Calculated properties

## CdZn3Se2Te2 (Cm)
r²SCAN results
formation energy: -0.7 eV atom⁻¹

## HfNiGe (F-43m), (110) surface, 12.3 Å film
r²SCAN results
average nearest-neighbour interatomic distance: 2.464 Å
height difference between the highest and lowest nuclei in the film: 10.28 Å
shortest interatomic distance: 2.405 Å